Calculated properties

compound, system, functional, remark, result
Ge-Si oxidation reaction of GeF3-SiH3 (a molecular model of SiGe) with aqueous peroxyacetic acid, "3 further explicit waters, etchant at 1 mol/L, multistep oxidation", ωB97M-V/SMD//B3LYP-D4, this method missed its lab check; ωB97M-V's barriers for Ge and SiGe are far above those from measured etch rates, ΔG‡ component at 25 °C from the electronic energy in vacuum 105.6 kJ mol⁻¹; implicit solvation term in ΔG‡ (25 °C) -21.3 kJ mol⁻¹; zero-point energy contribution to the Gibbs free energy of activation at 25 °C -7.3 kJ mol⁻¹; thermal correction to ΔH‡ at 25 °C (ZPE not included) 0.7 kJ mol⁻¹; −TΔS contribution to ΔG‡ at 25 °C 0.1 kJ mol⁻¹
amorphous In-Ga oxide (In:Ga = 2:1), "O atom (bonded to 2 In and 1 Ga; to 3 In without the defect; 3.73 Å from the defect) at interstitial H (charge +1; as a hydroxyl; nearest metals Ga at 2.3 Å, Ga at 2.5 Å, In at 2.7 Å, In at 3.1 Å and In at 3.3 Å)", r2SCAN, such values missed their lab check; a learned potential made the glass; includes a lasting rearrangement of the glass, ¹⁷O quadrupole coupling constant (C_Q) 5.31 MHz; quadrupolar asymmetry 0.64
the reaction C6H6* + O* → cyclo[CCHCHCHCHCH]* + OH* on W(110), -, r2SCAN+rVV10//rev-vdW-DF2, the same calculation in rev-vdW-DF2 missed its lab check, E_act vs. separately adsorbed reactants 1.59 eV
amorphous In2O3, "O atom (bonded to 4 In; 3.53 Å from the defect) at interstitial H (charge +1; as a hydroxyl; nearest metals In at 2.5 Å, In at 2.5 Å, In at 2.7 Å, In at 2.8 Å and In at 2.9 Å)", LAK on r2SCAN geometries, such values missed their lab check; a learned potential made the glass, ¹⁷O quadrupole coupling constant (C_Q) 1.72 MHz
monolayer MoS2 with O_S substitutions at a density of 8.6 nm⁻², "reaction S(surface) + H2O(g) → O(surface) + H2S(g), 1.40 nm² cell", r2SCAN+rVV10, not checked against measurements, average ΔE of reaction over the coverage range from zero to the present coverage 1.34 eV; average reaction energy from 5.7 per nm² to this coverage 1.52 eV
"fluorinated β-Ga2O3(010), with 11.6 F per nm²", "ligand transfer F* + AlCl2(CH3) → Cl* + AlFCl(CH3), which hands Cl to a top Ga atom (originally bonded to 3 F and 2 O), 1.37 nm² cell", ωB97M-V//r2SCAN+rVV10, "r2SCAN+rVV10 missed its lab check on barriers; a higher saddle may lie on the way; a lower path may exist; the surface is metastable, as it has a lower form", "intrinsic activation energy (relative to the adsorbed reactant) 0.75 eV; E_TS relative to the separated reactants -1.80 eV; energy barrier of the back reaction from the adsorbed products 0.74 eV; maximum energy climb along the path through desorption, from any state to a later one 1.92 eV"
gas-phase reaction GaF3(NHMe2) → GaF3 + HNMe2, -, a collision-limit estimate on ωB97M(2)//PBE0-D3(BJ), not checked against measurements, "upper-bound log10 k(p→∞) at 200 °C, with k in s⁻¹ -1.6; upper-bound log10 k(p→∞) at 300 °C, with k in s⁻¹ 1.8; upper-bound log10 k(p→∞) at 400 °C, with k in s⁻¹ 4.2"
amorphous In-Ga-Zn oxide (In:Ga:Zn = 1:4:1), "In atom (bonded to 6 O; 3.19 Å from the defect) at interstitial H (charge -1; as H on metal; nearest metals Ga at 1.6 Å, Ga at 2.9 Å, Ga at 3.1 Å, In at 3.2 Å and In at 3.2 Å)", r2SCAN, "such values missed their lab check, which had only other elements; a learned potential made the glass; usually not the lowest form at this charge; includes a lasting rearrangement of the glass", ¹¹⁵In quadrupolar coupling constant C_Q 76 MHz; quadrupolar asymmetry 0.77
amorphous In-Ga-Zn oxide (In:Ga:Zn = 1:1:2), "Zn atom (bonded to 4 O; 3.74 Å from the defect) at interstitial H (charge -1; as H on metal; nearest metals Zn at 1.7 Å, Ga at 1.7 Å, Zn at 2.9 Å, Zn at 3.0 Å and In at 3.3 Å)", LAK on r2SCAN geometries, such values missed their lab check; a learned potential made the glass; usually not the lowest form at this charge; includes a lasting rearrangement of the glass, C_Q(⁶⁷Zn) -15.7 MHz
silicon (100) surface in the 2×1 reconstruction with one bromine atom at each end of every dimer, "etch step (*Si)2(*SiBr)SiBr + HF(g) → (*Si)2(*SiBr)SiF + HBr(g) (HF replacing Br), 1.18 nm² cell", HSE06-D3(BJ)//r2SCAN+rVV10, r2SCAN+rVV10 missed its lab check on barriers, energy barrier from the adsorbed reactants to the transition state 1.26 eV; E_TS (relative to separated reactants) 1.14 eV; energy barrier for the back reaction from the adsorbed product complex 1.31 eV; overall activation barrier including desorption (largest uphill energy difference from any state to a later one) 1.26 eV
SiHCl3(ads) → SiHCl2(ads) + Cl(ads) on hexagonal MoSi2(10-11) (Si termination), -, r2SCAN+rVV10//rev-vdW-DF2, the same calculation in rev-vdW-DF2 missed its lab check; the saddle is mainly another motion than the bond's breaking; further bonds break past the saddle, activation barrier relative to the adsorbed reactant 0.36 eV; transition-state energy referenced to the vapour-phase reactant -0.06 eV
amorphous-phase InGaZnO4, "In atom (bonded to 5 O; 3.60 Å from the defect) at interstitial H (charge -1; as H on metal; nearest metals Ga at 1.7 Å, Zn at 1.7 Å, Zn at 2.8 Å, Ga at 3.1 Å and Zn at 3.2 Å)", r2SCAN, "such values missed their lab check, which had only other elements; a learned potential made the glass; usually not the lowest form at this charge", ¹¹⁵In quadrupolar coupling constant C_Q -285 MHz; quadrupolar asymmetry 0.71
BCl3 on the silanol-free α-quartz SiO2(0001) surface terminated by Si–O–Si bridges, "coverage 0.70 per nm², intact", rev-vdW-DF2//r2SCAN+rVV10, not checked against measurements, adsorbate binding energy E_b (more negative = stronger binding) -0.29 eV
gas-phase reaction MoCl5(OtBu) → MoCl5 + OtBu, -, a collision-limit estimate on ωB97M-V//PBE0-D3(BJ), "not checked against measurements; unsure, as CCSD(T) disagrees", "upper-bound log10 k(p→∞) at 200 °C, with k in s⁻¹ 0.5; upper-bound log10 k(p→∞) at 300 °C, with k in s⁻¹ 3.9; upper-bound log10 k(p→∞) at 400 °C, with k in s⁻¹ 6.2"
amorphous In-Ga-Zn oxide (In:Ga:Zn = 10:1:1), "O atom (bonded to 3 In at 2.08 to 2.12 Å), defect-free, quenched sample 2", LAK on r2SCAN geometries, such values missed their lab check; a learned potential made the glass, ¹⁷O quadrupole coupling constant (C_Q) 4.63 MHz
"OH-terminated m-HfO2(-111) (terminal OH: 2.3 nm⁻², bridging OH: 2.3 nm⁻²)", "surface O atom (bonded to 3 Hf, and to Al of the adsorbate; 1.3 Å below the adsorbate-free surface's top heavy atom) beside intact adsorbed AlMe2(OiPr), coverage 0.76 per nm²", HSE06 ΔSCF on r2SCAN+rVV10 geometries, "its lab check passed, but had no case like this", "E_B(O 1s) (adsorbate-free surface E_vac = 0, calibrated to one experimental line) 535.17 eV; O 1s binding energy shift relative to the substrate peak -0.02 eV"
amorphous Al2O3 with 7.2 OH per nm², "surface Al atom (bonded to 4 O, and to Br of the adsorbate; 1.4 Å below the adsorbate-free surface's top heavy atom) beside reacted SiBr4 (split into Br3HOSi (with OH from the slab, with no bond to the surface) and Br (on Al)), coverage 0.90 per nm²", HSE06 ΔSCF on r2SCAN+rVV10 geometries, "its lab check passed, but had no case like this; one small patch, and a learned potential made the glass; the surface is metastable, as it has a lower form; other products may be lower", Al 2p3/2 binding energy shift relative to the substrate peak 0.55 eV
gaseous HfCl2I, name: dichloroiodohafnium, ωB97M-V//ωB97X-D3(BJ), not checked against measurements, IP_vert 7.84 eV; adiabatic ionisation energy 7.64 eV; adiabatic electron affinity 1.38 eV
an isolated pair of neutral He and Sn atoms, "lowest electronic state found, relative to the separate atoms", scalar-relativistic ωB97M-V, not checked against measurements, pair interaction energy at an interatomic distance of 0.8 Å 55.94 eV; pair interaction energy at an interatomic distance of 0.9 Å 35.78 eV; pair interaction energy at an interatomic distance of 1 Å 22.95 eV; pair interaction energy at an interatomic distance of 1.1 Å 14.81 eV; pair interaction energy at an interatomic distance of 1.2 Å 9.648 eV; pair interaction energy at an interatomic distance of 1.3 Å 6.354 eV
adsorbed Co monomer on I-modified Cu(100) (¼ ML I), -, RPBE, not checked against measurements; the added element's arrangement is assumed, lowest hopping diffusion barrier 0.543 eV
"missing O atom with F added, near the boundary of amorphous SiO2 on amorphous InGaZnO4 (model 2)", 0.4 Å into the amorphous SiO2 from interface 1, HSE06, one site in one model; shallow levels aren't counted; includes a wider rearrangement of the stack, stable defect charge from VBM to CBM of amorphous InGaZnO4 1 e
the gas-phase dissociation AsH(NMe2)⁻ → AsH⁻ + NMe2, -, ωB97M-V//ωB97X-D3(BJ), not checked against measurements, E_diss at 0 K 2.22 eV
β-trisilicon tetranitride, "antisite Si on the N sublattice neighboring a N monovacancy (SiN–VN), charge -1, spin 1/2, on the N site with 3 Si at a mean 1.74 Å and the N site with 3 Si at a mean 1.74 Å, about C1 symmetry, nucleus: Si with 3 N at 1.75 to 1.77 Å, with the most spin", r2SCAN on HSE06 geometries, this charge is never the stable one, site spin magnetisation (Voronoi-cell integration) 0.385 electrons
the reaction AlCl3I* → AlCl3* + I* on Al-terminated θ-CuAl2(001), -, RPBE//rev-vdW-DF2, this method puts whole depositions too far uphill, ΔE_rxn (species adsorbed separately) -0.28 eV
zero-bias MIM junction of FE Hf0.5Zr0.5O2(001) (Pca2_1) with Mo(110) on both sides, "8 cation planes thick, ordered alloy, bcc Mo strained to fit the film, abrupt single-domain model, polarization counted from cubic fluorite, with 1 O removed for each outermost cation at its top interface, polarized toward the top interface, at the interface that the polarization points toward", r2SCAN+rVV10, not checked against measurements; the film reconstructed here, areal density of Zr(film)–Mo(electrode) contacts 16.4 per nm²; length of the shortest contact between zirconium in the film and molybdenum in the electrode 2.61 angstrom; mean interfacial bond length between film Zr and electrode Mo 3.17 angstrom; areal density of Hf(film)–Mo(electrode) contacts 13.9 per nm²; length of the shortest contact between hafnium in the film and molybdenum in the electrode 2.81 angstrom; mean interfacial bond length between film Hf and electrode Mo 3.13 angstrom
"slab model of the orthorhombic Pca21 Hf0.5Zr0.5O2 (010) surface (free-standing, 8 cation layers)", "polar axis c, Hf and Zr in alternate planes, with 2 H2O taken up on each face per 27 Å² cell", r2SCAN+rVV10, not checked against measurements; sensitive to the arrangement of H, "absolute vacuum-level difference between the two surfaces 0.00 eV; ionization energy shift with respect to the bare film (referenced to the bulk band edge, average of both faces) -0.69 eV"
intermediate in the aqueous cleavage of the Si-H bond of Si(OSiH3)(SiH3)(OH)-H (a cluster model of silicon with oxygen) by F⁻, "3 further explicit waters, etchant at 1 mol/L, associative path; at this point: adduct", B3LYP-D4/C-PCM, -, Si–H distance to the leaving group 1.494 angstrom; length of the new Si-F bond 1.759 angstrom; angle between the newly formed bond and the leaving-group bond 89 °
reaction Rh(acac)(CO)2* → Rh(CH3C(O)CHC(CH2)O)(CO)2* + H* on Rh(111) precovered with 6.4 CH3 per nm², "1.57 nm² cell, acac: acetylacetonate", RPBE//rev-vdW-DF2, "the barrier may be too high, as the path starts above the reactants' lowest state", "activation barrier relative to the adsorbed reactant 2.34 eV; transition-state energy referenced to the vapour-phase reactant 2.11 eV; E_TS(covered) − E_TS(clean), both relative to the gas phase 2.36 eV"
a-InGaZnO (In:Ga:Zn = 2:1:1), "O atom (of a hydroxyl; neighbours In at 2.17 Å (which has 5 O), In at 2.29 Å (6 O), In at 2.37 Å (6 O); H at 0.986 Å; 0.99 Å from the defect) at interstitial H (charge +1; as a hydroxyl; nearest metals In at 2.5 Å, Ga at 2.7 Å, In at 2.7 Å, In at 2.8 Å and In at 3.1 Å)", HSE06 on r2SCAN geometries, "such values missed their lab check; a learned potential made the glass; the sign means little, as η is near 1", ¹⁷O quadrupole coupling constant (C_Q) -5.09 MHz; quadrupolar asymmetry 0.97
gas-phase dissociative ionization e⁻ + SiMeEt → SiEt + CH3⁺ + 2 e⁻, -, B2GP-PLYP-D3(BJ)//ωB97X-D3(BJ), not checked against measurements, thermochemical threshold at 0 K 12.85 eV
cassiterite (tin(IV) oxide), "N incorporated on the O sublattice (NO), charge +2, spin 1/2, about C1 symmetry, nucleus: Sn with 6 O at 1.99 to 2.29 Å, 3.3 Å from the atom with the most spin", r2SCAN on HSE06 geometries, this charge is never the stable one; the isotropic part lacks core polarization, a_iso(¹¹⁹Sn) -103 MHz; anisotropic part (A∥ − a)/2 of the ¹¹⁹Sn hyperfine interaction -11.6 MHz
a-InGaZnO (In:Ga:Zn = 2:2:1), "In atom (bonded to 6 O; 2.54 Å from the defect) at interstitial H (charge +1; as a hydroxyl; nearest metals Ga at 2.4 Å, In at 2.5 Å, Ga at 2.7 Å, Ga at 2.8 Å and In at 3.2 Å)", r2SCAN, "such values missed their lab check, which had only other elements; a learned potential made the glass", ¹¹⁵In quadrupolar coupling constant C_Q -288 MHz; quadrupolar asymmetry 0.66